formula & system & method & remark & quadrupole coupling constant C_Q of ¹¹⁵In [MHz] \\
\hline
amorphous InGaZnO$_{4}$ with a low mass density of 4.75 g cm⁻³ & In atom (bonded to 5 O; 3.78 Å from the defect) at an O vacancy holding one H (charge +1; as H on metal; the missing O was bonded to 2 In and 1 Ga; nearest metals Ga at 1.8 Å, In at 2.3 Å, In at 2.7 Å, Zn at 3.2 Å and In at 3.5 Å) & LAK on r²SCAN geometries & such values missed their lab check, which had only other elements; a learned potential made the glass & 191 \\